Within r²SCAN+rVV10, the band of the Si-O stretch of O bonded to Si and W (mixed with the W-O stretch of O bonded to Si and W; one mode per cell) at the reacting site after the step O-SiMe3* + WF6 → O-WF5* + SiMe3F (earlier: SiMe3(NMe2) binds at O-H and loses NMe2 as HNMe2) on alpha-cristobalite SiO2 (101) surface carrying 4.9 × 10¹⁴ single silanols/cm² (in-plane cell area of 1.6 nm²) (remark: not checked against measurements; the product may have lower forms) is found to have an infrared intensity (per cell, field normal to the surface) of 590 km/mol.